First-principles data

When the neutral Zn vacancy (Vac(Zn)) in V2ZnO6 [C2, No. 5] (36-atom supercell) is calculated with PBE, the mean outward displacement of first-shell atoms from the defect site is 0.123 Å and the displacement d_max of the most displaced host atom is 0.831 Å.
When TeSe11 [C2] is calculated with PET-OMAD-S+D3(BJ) (machine-learned potential) (remark: doubtful: it relaxed to a cell whose proportions differ from the given one's by over 8%), the bulk modulus B0 is 47 GPa.
When neutral Zr on the Ti site (Zr(Ti)) (site 2 of 2) in Ti2ZrHfO8 [I-4m2, No. 119] (36-atom cell, chemical potentials of the pure elements) is calculated with r²SCAN (remark: doubtful: it includes the strain energy of another functional's geometry), the defect formation energy is 0.21 eV.
When LaAg2Mg [Fm-3m, No. 225] is calculated with revPBE, the density of states N(E) averaged over approximately EF ± 0.2 eV is 0.893 states/eV per atom and the average Fermi velocity is 4.113 10⁵ m/s.